DFT results

* Ti2NbN3 (Pmmm): rSCAN density of states N(E) averaged over approximately EF ± 0.4 eV 0.418 states/eV per atom
* Pt2GeSi (Pmn21): PBE density of states N(E) averaged over approximately EF ± 0.4 eV 0.272 states/eV per atom